Q: What does PBEsol give for Rb4SrMgZn2F12 (space group I4/mmm)?
A: The formation energy referenced to the P4/mmm phases of Rb$_2$MgZnF$_6$ and Rb$_2$SrZnF$_6$ is -16.30 meV atom⁻¹.